GGA-PBEsol run on FePt2Ni in P4/mmm, Ru at the Pt position, 1 of 16 replaced (remark: doubtful) finished: M_tot per cell = 37.6 μB
r²SCAN run on Mg2CdZn2S5 (100) in I-4m2, 7.8-Å-thick slab finished: specific surface energy = 0.56 J/m2
GGA-PBEsol run on rhombohedral double perovskite Ba2BiTaO6, Na at the Ta position, 1 of 4 replaced finished: substitutional energy = 8.75 eV
B1WC run on Sc2Ga4AlInO12 in C2 (remark: doubtful: it includes the strain energy of another functional's geometry) finished: alloy formation enthalpy from the C2/c parent compounds ScGa2AlO6 and ScGa2InO6 = 16.48 meV atom⁻¹